Computed values

[r2SCAN+rVV10] cation-anion co-doped m-Hf0.5Zr0.5O2 (P21/c), La on 6.25% of cation sites, F on 3.12% of anion sites, σ = 0, single SQS configuration, Hf15Zr15La2O62F2 (remark: not checked against measurements): pseudocubic short-axis length = 5.166 Å, intermediate pseudocubic lattice constant = 5.235 Å, longest edge of the pseudocubic cell = 5.317 Å